Calculated properties

DFT-r2SCAN predicts that amorphous Si88C12 at 2.257 g/cm³ (remark: a learned potential made the glass) has a static dielectric constant of 17.655.
r²SCAN with HSE06 band edges predicts that a vanadium substitutional on Y in trigonal Rb2TbYO4 (space group P-3m1) (optimal growth conditions for forming the defect) has a formation energy with Fermi level in mid gap of 2.29 eV.